Relaxed structures from a DFT study of these cases:
- W in place of one Si atom in the top plane of the Si/Ti-terminated TiSi(210) surface; axes b < c < a
- W in place of one Si atom 0.7 Å below the Si/Ti-terminated TiSi(210) surface; axes b < c < a
- W in place of one Si atom 3.4 Å below the Si/Ti-terminated TiSi(210) surface; axes b < c < a
- W in place of one Si atom 5.0 Å below the Si/Ti-terminated TiSi(210) surface; axes b < c < a

They can include metastable forms, forms that only their symmetry keeps from distorting, and reference structures, such as a clean host or a free molecule. Many lattices were held, and may come from another functional. Learned potentials proposed many of the starting structures, and made any amorphous part.

A slab (39 Si, 40 Ti and 1 W atoms), relaxed in rev-vdW-DF2 with the first 24 atoms held:
80
Lattice="10.9641 0 0 -4.5495 8.8918 0 0 0 24" pbc="T T F"
Si 2.249 3.132 5.5
Si 7.063 4.437 5.5
Si -0.026 7.578 5.5
Si 4.788 8.883 5.5
Ti 0.701 1.08 5.642
Ti 4.493 4.382 5.642
Ti -1.574 5.526 5.642
Ti 2.218 8.828 5.642
Ti 3.853 1.25 6.136
Ti 8.75 2.393 6.136
Ti 1.578 5.696 6.136
Ti 6.475 6.839 6.136
Si 6.18 2.338 6.278
Si 0.03 3.644 6.278
Si 3.905 6.785 6.278
Si -2.245 8.089 6.278
Si -0.157 1.901 7.926
Si 4.657 3.206 7.926
Si -2.432 6.347 7.926
Si 2.382 7.652 7.926
Ti 2.087 3.151 8.068
Ti 6.984 4.295 8.068
Ti -0.188 7.597 8.068
Ti 4.709 8.741 8.068
Ti 1.442 0.028 8.574
Ti 6.349 1.153 8.585
Ti -0.831 4.476 8.572
Ti 4.076 5.596 8.576
Si 3.769 1.111 8.691
Si 8.591 2.407 8.697
Si 1.497 5.559 8.699
Si 6.315 6.852 8.699
Si 8.4 0.683 10.367
Si 2.266 1.973 10.365
Si 6.135 5.123 10.364
Si -0.008 6.422 10.366
Ti -0.311 1.916 10.494
Ti 4.582 3.068 10.49
Ti -2.586 6.367 10.489
Ti 2.311 7.519 10.496
Ti 7.753 3.245 10.968
Ti 1.689 4.383 10.974
Ti 5.467 7.689 10.973
Ti -0.593 8.831 10.958
Si -0.88 4.321 11.135
Si 3.923 5.64 11.148
Si -3.166 8.766 11.136
Si 6.189 1.214 11.183
Si -0.134 0.768 12.761
Si 3.767 3.866 12.768
Si -2.403 5.217 12.752
Si 1.475 8.327 12.767
Ti 8.244 0.715 12.951
Ti 2.198 1.811 12.954
Ti 5.973 5.17 12.962
Ti -0.072 6.254 12.951
Ti -0.721 3.155 13.431
Ti 3.059 6.44 13.44
Ti -3.023 7.592 13.43
Si 7.654 3.157 13.522
Si 1.552 4.343 13.542
Si 5.35 7.604 13.543
Si -0.745 8.769 13.509
Ti 5.34 1.988 13.633
Ti -0.179 0.631 15.265
Ti 3.652 3.904 15.281
Ti -2.446 5.104 15.26
Ti 1.313 8.417 15.28
Si 6.213 3.969 15.37
Si -0.942 7.182 15.441
Si 3.92 8.377 15.446
Si 1.331 2.74 15.453
Ti 3.108 0.89 15.67
Ti 7.788 1.927 15.694
Ti 0.689 5.277 15.687
Ti 5.619 6.381 15.697
Si -0.925 3.172 16.098
Si 2.991 6.289 16.12
Si -3.169 7.645 16.106
W 5.28 1.853 16.37

A slab (39 Si, 40 Ti and 1 W atoms), relaxed in rev-vdW-DF2 with the first 24 atoms held:
80
Lattice="10.9641 0 0 -4.5495 8.8918 0 0 0 24" pbc="T T F"
Si 2.249 3.132 5.5
Si 7.063 4.437 5.5
Si -0.026 7.578 5.5
Si 4.788 8.883 5.5
Ti 0.701 1.08 5.642
Ti 4.493 4.382 5.642
Ti -1.574 5.526 5.642
Ti 2.218 8.828 5.642
Ti 3.853 1.25 6.136
Ti 8.75 2.393 6.136
Ti 1.578 5.696 6.136
Ti 6.475 6.839 6.136
Si 6.18 2.338 6.278
Si 0.03 3.644 6.278
Si 3.905 6.785 6.278
Si -2.245 8.089 6.278
Si -0.157 1.901 7.926
Si 4.657 3.206 7.926
Si -2.432 6.347 7.926
Si 2.382 7.652 7.926
Ti 2.087 3.151 8.068
Ti 6.984 4.295 8.068
Ti -0.188 7.597 8.068
Ti 4.709 8.741 8.068
Ti 1.444 0.028 8.582
Ti 6.352 1.151 8.569
Ti -0.833 4.475 8.578
Ti 4.074 5.598 8.573
Si 3.77 1.112 8.698
Si 8.591 2.407 8.7
Si 1.493 5.558 8.698
Si 6.317 6.853 8.699
Si 8.414 0.678 10.368
Si 2.261 1.974 10.367
Si 6.134 5.124 10.366
Si -0.009 6.427 10.371
Ti -0.313 1.925 10.497
Ti 4.582 3.068 10.493
Ti -2.587 6.371 10.494
Ti 2.318 7.511 10.482
Ti 7.751 3.249 10.98
Ti 1.681 4.383 10.973
Ti 5.477 7.683 10.981
Ti -0.596 8.832 10.977
Si 6.199 1.199 11.136
Si -0.886 4.331 11.147
Si 3.92 5.638 11.139
Si -3.162 8.769 11.153
Si 1.486 8.335 12.739
Si -0.15 0.764 12.762
Si 3.731 3.882 12.754
Si -2.427 5.214 12.762
Ti 8.238 0.721 12.961
Ti 2.174 1.82 12.967
Ti 5.95 5.164 12.96
Ti -0.096 6.286 12.993
Ti 5.336 2.018 13.426
Ti -0.744 3.148 13.426
Ti 3.065 6.441 13.428
Si 7.632 3.154 13.545
Ti -3.024 7.617 13.472
Si -0.729 8.788 13.539
Si 1.526 4.353 13.555
Si 5.35 7.601 13.554
Ti -0.223 0.65 15.279
Ti 3.614 3.919 15.262
Ti -2.475 5.166 15.293
Ti 1.324 8.348 15.262
Si 6.197 3.916 15.434
Si 3.91 8.353 15.433
Si 1.309 2.73 15.454
W -0.929 7.214 15.531
Ti 2.897 0.757 15.694
Ti 7.872 1.899 15.683
Ti 0.639 5.28 15.701
Ti 5.555 6.334 15.698
Si 5.234 1.837 16.104
Si -0.947 3.192 16.109
Si 2.966 6.273 16.103
Si -3.306 7.622 16.212

A slab (39 Si, 40 Ti and 1 W atoms), relaxed in rev-vdW-DF2 with the first 24 atoms held:
80
Lattice="10.9641 0 0 -4.5495 8.8918 0 0 0 24" pbc="T T F"
Si 2.249 3.132 5.5
Si 7.063 4.437 5.5
Si -0.026 7.578 5.5
Si 4.788 8.883 5.5
Ti 0.701 1.08 5.642
Ti 4.493 4.382 5.642
Ti -1.574 5.526 5.642
Ti 2.218 8.828 5.642
Ti 3.853 1.25 6.136
Ti 8.75 2.393 6.136
Ti 1.578 5.696 6.136
Ti 6.475 6.839 6.136
Si 6.18 2.338 6.278
Si 0.03 3.644 6.278
Si 3.905 6.785 6.278
Si -2.245 8.089 6.278
Si -0.157 1.901 7.926
Si 4.657 3.206 7.926
Si -2.432 6.347 7.926
Si 2.382 7.652 7.926
Ti 2.087 3.151 8.068
Ti 6.984 4.295 8.068
Ti -0.188 7.597 8.068
Ti 4.709 8.741 8.068
Ti 1.431 0.028 8.582
Ti 6.343 1.146 8.581
Ti -0.818 4.484 8.563
Ti 4.081 5.591 8.583
Si 3.764 1.114 8.702
Si 8.588 2.404 8.697
Si 1.508 5.558 8.692
Si 6.313 6.836 8.722
Si 8.404 0.664 10.382
Si 2.246 1.982 10.369
Ti -2.505 6.43 10.386
Si 0.023 6.426 10.361
Ti -0.33 1.934 10.493
Ti 4.585 3.073 10.499
Si 6.218 5.125 10.491
Ti 2.316 7.504 10.5
Ti 7.753 3.181 10.993
Ti 1.653 4.387 10.966
Ti 5.472 7.663 11.011
Ti -0.614 8.841 10.982
Si 6.17 1.178 11.161
Si -0.922 4.349 11.151
Si 3.916 5.616 11.158
Si -3.194 8.788 11.16
W -2.697 5.372 12.666
Si -0.227 0.777 12.756
Si 3.642 3.827 12.757
Si 1.415 8.298 12.768
Ti 8.174 0.694 12.984
Ti 2.115 1.801 12.968
Ti -0.203 6.231 12.966
Ti 5.762 5.08 13.103
Ti -0.828 3.166 13.446
Ti 5.27 1.978 13.485
Si 1.461 4.336 13.545
Ti 3.003 6.424 13.459
Ti -3.076 7.735 13.534
Si 7.553 3.134 13.575
Si 5.292 7.599 13.582
Si -0.769 8.797 13.57
Ti -2.547 5.067 15.199
Ti -0.272 0.63 15.283
Ti 3.534 3.896 15.283
Ti 1.264 8.347 15.292
Si 1.249 2.715 15.45
Si 6.115 3.882 15.527
Si -1.029 7.176 15.477
Si 3.846 8.349 15.46
Ti 2.883 0.813 15.729
Ti 7.816 1.892 15.716
Ti 0.616 5.259 15.706
Ti 5.538 6.344 15.746
Si -0.982 3.182 16.122
Si 2.91 6.262 16.135
Si 5.174 1.812 16.159
Si -3.265 7.649 16.192

A slab (39 Si, 40 Ti and 1 W atoms), relaxed in rev-vdW-DF2 with the first 24 atoms held:
80
Lattice="10.9641 0 0 -4.5495 8.8918 0 0 0 24" pbc="T T F"
Si 2.249 3.132 5.5
Si 7.063 4.437 5.5
Si -0.026 7.578 5.5
Si 4.788 8.883 5.5
Ti 0.701 1.08 5.642
Ti 4.493 4.382 5.642
Ti -1.574 5.526 5.642
Ti 2.218 8.828 5.642
Ti 3.853 1.25 6.136
Ti 8.75 2.393 6.136
Ti 1.578 5.696 6.136
Ti 6.475 6.839 6.136
Si 6.18 2.338 6.278
Si 0.03 3.644 6.278
Si 3.905 6.785 6.278
Si -2.245 8.089 6.278
Si -0.157 1.901 7.926
Si 4.657 3.206 7.926
Si -2.432 6.347 7.926
Si 2.382 7.652 7.926
Ti 2.087 3.151 8.068
Ti 6.984 4.295 8.068
Ti -0.188 7.597 8.068
Ti 4.709 8.741 8.068
Ti 1.433 0.028 8.563
Ti 6.35 1.151 8.572
Ti -0.827 4.471 8.585
Ti 4.082 5.595 8.572
Si 3.769 1.112 8.687
Si 8.586 2.414 8.712
Si 1.503 5.556 8.68
Si 6.32 6.846 8.707
Si -0.005 6.413 10.315
Si 8.404 0.682 10.373
Si 2.256 1.962 10.352
Si 6.143 5.114 10.387
Ti -0.32 1.934 10.493
Ti 4.577 3.061 10.485
Ti 2.316 7.513 10.484
Ti -2.577 6.328 10.564
Ti 1.691 4.369 10.939
Ti -0.593 8.826 10.95
Ti 7.758 3.241 11.026
Ti 5.446 7.679 10.965
Si 6.191 1.212 11.142
Si 3.924 5.625 11.143
Si -3.19 8.765 11.116
Si -0.896 4.349 11.194
Si -0.204 0.756 12.738
Si 1.48 8.361 12.74
Si 3.742 3.853 12.757
Ti 0.108 6.272 12.833
Ti 2.161 1.774 12.931
Ti 8.208 0.711 12.975
Ti 5.994 5.121 12.988
W -2.283 5.353 13.11
Ti 3.005 6.412 13.423
Ti -3.129 7.701 13.446
Ti 5.308 1.972 13.463
Ti -0.796 3.099 13.46
Si 1.528 4.259 13.507
Si 5.281 7.567 13.534
Si -0.75 8.77 13.498
Si 7.595 3.144 13.631
Si -1.125 7.018 15.209
Ti 1.229 8.242 15.234
Ti -0.279 0.565 15.262
Ti 3.523 3.831 15.268
Si 1.253 2.647 15.426
Si 3.829 8.278 15.437
Si 6.055 3.793 15.539
Ti 8.313 4.923 15.578
Ti 0.542 5.188 15.588
Ti 2.859 0.705 15.662
Ti 7.776 1.808 15.742
Ti 5.517 6.287 15.678
Si 5.145 1.701 16.132
Si 2.864 6.191 16.077
Si -0.977 3.056 16.165
Si -3.297 7.592 16.171

A slab (39 Si, 40 Ti and 1 W atoms), relaxed in rev-vdW-DF2 with the first 24 atoms held:
80
Lattice="10.9641 0 0 -4.5495 8.8918 0 0 0 24" pbc="T T F"
Si 2.249 3.132 5.5
Si 7.063 4.437 5.5
Si -0.026 7.578 5.5
Si 4.788 8.883 5.5
Ti 0.701 1.08 5.642
Ti 4.493 4.382 5.642
Ti -1.574 5.526 5.642
Ti 2.218 8.828 5.642
Ti 3.853 1.25 6.136
Ti 8.75 2.393 6.136
Ti 1.578 5.696 6.136
Ti 6.475 6.839 6.136
Si 6.18 2.338 6.278
Si 0.03 3.644 6.278
Si 3.905 6.785 6.278
Si -2.245 8.089 6.278
Si -0.157 1.901 7.926
Si 4.657 3.206 7.926
Si -2.432 6.347 7.926
Si 2.382 7.652 7.926
Ti 2.087 3.151 8.068
Ti 6.984 4.295 8.068
Ti -0.188 7.597 8.068
Ti 4.709 8.741 8.068
Ti 1.459 0.034 8.581
Ti 6.345 1.157 8.588
Ti -0.832 4.469 8.579
Si 3.773 1.12 8.709
Si 8.588 2.411 8.7
Si 1.489 5.56 8.714
Ti 4.067 5.607 8.678
Si 6.335 6.844 8.656
Si 8.381 0.686 10.363
Si 2.255 1.984 10.388
Si 6.105 5.131 10.372
Si -0.058 6.398 10.374
Ti -0.322 1.903 10.503
Ti 4.552 3.096 10.523
Ti -2.597 6.355 10.492
Ti 2.202 7.568 10.453
Ti 5.593 7.766 10.856
Ti 7.733 3.234 10.973
Ti 1.723 4.41 11.018
Ti -0.592 8.828 10.989
Si 6.175 1.209 11.182
Si -0.89 4.296 11.162
Si -3.121 8.773 11.162
W 3.913 5.934 11.372
Si -0.183 0.691 12.765
Si 3.684 3.853 12.81
Si -2.451 5.162 12.767
Si 1.417 8.291 12.786
Ti 8.193 0.635 12.948
Ti 2.144 1.772 12.995
Ti 5.933 5.054 12.986
Ti -0.133 6.212 12.993
Si 5.229 7.454 13.429
Ti 5.274 1.952 13.482
Ti -0.795 3.075 13.46
Si 7.588 3.08 13.545
Ti -3.079 7.544 13.451
Si 1.455 4.243 13.607
Si -0.788 8.739 13.567
Ti 2.889 6.339 13.685
Ti -0.269 0.552 15.27
Ti -2.531 5.016 15.284
Ti 1.27 8.299 15.309
Ti 3.529 3.836 15.355
Si 1.242 2.645 15.492
Si 6.135 3.851 15.48
Si -1.015 7.108 15.47
Si 3.862 8.281 15.457
Ti 2.895 0.763 15.719
Ti 7.819 1.833 15.692
Ti 0.617 5.205 15.75
Ti 5.547 6.304 15.673
Si 5.197 1.767 16.148
Si -1.001 3.112 16.132
Si -3.262 7.564 16.108
Si 2.923 6.215 16.274
